crystal & symmetry & case & theory & remark & result \\
\hline
Cu & Fm-3m & (111) cleavage through a layer of substitutional Mn on Cu sites, Mn areal density 6.03 nm⁻², i.e. 1 per 3 in-plane primitive cells, uncharged cell, interlayer spacing 2.06 Å at the cut & r2SCAN+rVV10 on r2SCAN geometries & not checked against measurements & change in the rigid work of separation per Mn atom (from the pure crystal's) -0.04 eV; peak traction (in rigid separation, estimated at r2SCAN's peak opening) 23.8 GPa; relative change in the peak traction (from the pure crystal's, estimated at r2SCAN's peak opening) -1.0 % \\
cubic InP & F-43m & copper incorporated on the indium sublattice, total magnetic moment 2 μB for q = 0 and 1 μB for q = -1 & HISS & such values missed their lab check & relaxation energy (charge 0, from the geometry of charge -1) 0.12 eV; Huang Rhys factor (charge 0, from the geometry of charge -1) 7.5; effective phonon energy (charge 0, along the 0/-1 configuration coordinate) 14 meV; relaxation energy (charge -1, from the geometry of charge 0) 0.14 eV; Huang Rhys factor (charge -1, from the geometry of charge 0) 8.4; effective phonon energy (charge -1, along the 0/-1 configuration coordinate) 15 meV \\